Simulation summary

## hexagonal Al3CoLu2 in P63/mmc, hexagonal
PBE results
largest local magnetic moment (spin contribution): 0.000 Bohr magnetons